At the GGA-PBEsol level, H hopping between interstitial positions in Mo (Im-3m) (path: the lowest for long-range travel) (remark: this method missed its lab check) shows an activation energy for migration under hydrostatic strain, volume change -1.5% of 0.166 eV, an activation energy for migration under hydrostatic strain, volume change +1.5% of 0.162 eV, a lowest migration barrier over all orientations under -2% biaxial strain in the (110) plane of 0.144 eV, a lowest migration barrier over all orientations under +2% biaxial strain in the (110) plane of 0.079 eV, a diffusion barrier for the most favourable orientation under uniaxial [100] loading, strain -1% of 0.150 eV and a diffusion barrier for the most favourable orientation under uniaxial [100] loading, strain +1% of 0.131 eV. At the r²SCAN level, the (S_O–F_i) defect complex in monoclinic HfO2 (net charge +1, at the O lattice position having 3 Hf atoms 2.04 to 2.14 Å away) shows a Q_O (Bader, single atom at r = 2.7 Å from the defect centre) of -1.36 e, a Q_O (Bader, single atom at r = 3.0 Å from the defect centre) of -1.28 e, a Q_O (Bader, single atom at r = 3.2 Å from the defect centre) of -1.32 e, a Q_O (Bader, single atom at r = 3.4 Å from the defect centre) of -1.27 e, a Q_Hf (Bader, single atom at r = 3.4 Å from the defect centre) of 2.62 e and a Q_O (Bader, single atom at r = 3.6 Å from the defect centre) of -1.34 e. At the RPBE + Boltzmann transport with electron-phonon scattering level, AlB2 (P6/mmm) (remark: the same calculation in r2SCAN missed its lab check) shows a ρph along the a axis at 295 K of 4.03 micro-ohm cm, a phonon-limited electrical resistivity along c at 295 K of 3.57 micro-ohm cm, a 295 K lattice-scattering resistivity ρph (harmonic mean over the three principal axes) of 3.87 micro-ohm cm and an electron mean free path λ at 295 K, from the ρλ product and the phonon-limited resistivity of 24.2 nm. According to PBEsol ΔSCF on r2SCAN geometries, the (N_O–Sn_Si) defect complex in α-quartz SiO2 (charge -1, atom: O with 1 Si at 1.59 Å and 1 Sn at 1.96 Å, 2.0 Å from the defect) (remark: such values missed their lab check) has an O 1s binding energy shift with respect to the pristine bulk of -1.99 eV. According to LDA on r2SCAN geometries, glide by [0001] on the (10-10) slip plane of SiC (P63mc) (cut between adjacent atomic planes with a spacing of 1.78 Å) (remark: not checked against measurements) has an unstable stacking-fault energy, relaxed only along the normal of 4492 mJ/m². According to r²SCAN, an O atom (bonded to 1 In, 1 Ga and 2 Zn; to 1 In, 1 Ga and 1 Zn without the defect; 2.24 Å from the defect) at an O vacancy holding one H (charge +1; as H on metal; the missing O was bonded to 1 Ga and 2 Zn; nearest metals Ga at 1.7 Å, Zn at 1.8 Å, Zn at 2.4 Å, Zn at 3.3 Å and Zn at 3.4 Å) in low-density amorphous InGaZnO4 (5.53 g/cm³) (remark: such values missed their lab check; a learned potential made the glass) has a ¹⁷O NMR quadrupolar coupling parameter C_Q of -2.34 MHz and a ηQ of 0.54. According to PBEsol (partly with r2SCAN force constants) + T-matrix and Boltzmann transport, the point defect Li_Al in wurtzite AlN (charge -2, defect conc. 1E20 cm-3, w/o free-carrier scattering) (remark: the same calculation in r2SCAN missed its lab check on dopants that give free carriers; the defect's scattering is probably a little low) has an average phonon-defect relaxation rate 1/τ at 2 THz, force-constant change only of 0.33 ns⁻¹, an average phonon-defect relaxation rate 1/τ at 3 THz, force-constant change only of 1.8 ns⁻¹, an average phonon-defect relaxation rate 1/τ at 4 THz, force-constant change only of 6.7 ns⁻¹, an average phonon-defect relaxation rate 1/τ at 6 THz, force-constant change only of 130 ns⁻¹, an average phonon-defect relaxation rate 1/τ at 8 THz, force-constant change only of 130 ns⁻¹ and an average phonon-defect relaxation rate 1/τ at 12 THz, force-constant change only of 160 ns⁻¹. According to CCSD(T)//ωB97X-D3(BJ), the gas-phase dissociative electron attachment e⁻ + SiI(OMe) → SiI⁻ + OCH3 (remark: not checked against measurements) has a thermodynamic threshold energy at 0 K of 3.16 eV. According to r2SCAN+rVV10, tetragonal (P42/nmc) Hf0.5Zr0.5O2 with Ge on 6.25% of the cation sites (clamped to the polar phase's (001) plane at -1% biaxial strain, in its own lowest orientation, one quasi-random Hf15Zr15Ge2O64 cell) has an average Born effective charge of Ge of 3.95 e, an average Born effective charge of Hf of 5.28 e, an average Born effective charge of Zr of 5.37 e and an average Born effective charge of O of -2.62 e. At the ωB97M-V//ωB97X-D3(BJ) level, the gas-phase dissociative ionization e⁻ + VEtCl3 → VEtCl2 + Cl⁺ + 2 e⁻ (remark: not checked against measurements) shows a thermodynamic threshold energy at 0 K of 16.15 eV. According to r2SCAN+rVV10, the reaction Ru(PhEt)(Et-chd) → RuC8H12(H)* + C8H10* (addition of the surface's N-H to its Et-chd ligand and its Ru, with what it took from the surface in brackets, in which further bonds part too; Ru(PhEt)(Et-chd) = (1-ethyl-1,4-cyclohexadiene)(ethylbenzene)ruthenium) on β-Si3N4(0001) surface terminated with 6.0 OH nm⁻² and 6.0 NH nm⁻² (1.50 nm² supercell) (remark: other bonds change too; the path runs on past a lower product; the slab has a lower form) has a final-state (FS) bond length of the new H–C bond of 1.09 Å and a final-state (FS) bond length of the new Ru–N bond of 2.43 Å. According to B2GP-PLYP-D3(BJ)//ωB97X-D3(BJ), the gas-phase DI channel e⁻ + CHI3 → 2e⁻ + CI3⁺ + H (remark: this method's mean absolute error is over its lab check's limit) has a thermodynamic threshold energy at 0 K of 11.14 eV.